First-principles data

## low-cristobalite SiO2 (101) facet terminated by single silanols at 4.9/nm², O atom (in Cl2HHfO2; bonded to O and Hf; accepting an H bond from O) of the adsorbed product of the step O-HfCl3* + H2O2 → O-HfCl2(OOH)* + HCl (earlier: HfCl4 binds at O-H and loses Cl as HCl), coverage 0.61 per nm²
PBEsol ΔSCF on r2SCAN+rVV10 geometries results
remark: its lab check passed, but had no case like this; the product may have lower forms; less sure, as electrons probably drifted into a level that the hole pulls down
E_B(O 1s) (adsorbate-free surface E_vac = 0, calibrated to one experimental line): 539.25 eV
O 1s core-level shift with respect to the substrate line: 1.31 eV

## hydroxylated monoclinic HfO2(-111), with 2.3 terminal OH and 2.3 bridging OH per nm², surface O atom (bonded to 2 H and Hf; donating an H bond to F; 0.2 Å above the adsorbate-free surface's top heavy atom) beside intact adsorbed hexafluorobutadiene, coverage 0.76 per nm²
HSE06 ΔSCF on r2SCAN+rVV10 geometries results
remark: its lab check passed, but had no case like this; a bond of the surface opens
E_B(O 1s) (adsorbate-free surface E_vac = 0, calibrated to one experimental line): 539.13 eV
O 1s core-level shift with respect to the substrate line: 3.93 eV

## OH-terminated amorphous Al2O3 (7.2 OH nm⁻²), surface O atom (bonded to H and 2 Al, and to Ta of the adsorbate; donating an H bond to O; 1.4 Å below the adsorbate-free surface's top heavy atom) beside intact adsorbed TaF5, coverage 0.90 per nm²
PBEsol ΔSCF on r2SCAN+rVV10 geometries results
remark: its lab check passed, but had no case like this; one small patch, and a learned potential made the glass; the surface is metastable, as it has a lower form; a bond of the surface opens
E_B(O 1s) (adsorbate-free surface E_vac = 0, calibrated to one experimental line): 536.94 eV
O 1s core-level shift with respect to the substrate line: 0.90 eV

## clean RuAl(110) slab, O atom (in C10H9Co2O4; bonded to C, and to Ru of the surface) of reacted dicobalt hexacarbonyl tert-butylacetylene (split into C10H9Co2O4 (on Al and Ru), 2 × CO (on Ru) and H (on Ru)), coverage 1.00 per nm²
RPBE ΔSCF on r2SCAN+rVV10 geometries results
remark: its lab check passed, but had no case like this; other products may be lower
Fermi-referenced O 1s XPS binding energy calibrated to a single measured peak: 530.93 eV